{"formula": "tetragonal SrMg4Sn2", "sg": "P4_2/mnm", "xc": "DFT-r2SCAN", "D(EF) [per eV per atom]": 0.38}
{"formula": "manganese dicyanamide (MnC4N6)", "xc": "r²SCAN shifted to the HSE06 gap", "direct-transition absorption onset at α = 1 × 10⁴ cm⁻¹ [eV]": 5.00, "calculated absorption onset energy minus bandgap [eV]": 0.09, "direct-transition absorption onset at α = 10 × 10⁴ cm⁻¹ [eV]": 5.44, "α_dir(589 nm) [per μm]": 0.00, "maximum theoretical PV efficiency for a 0.5-micrometer-thick absorber (direct absorption only) [%]": 0.0}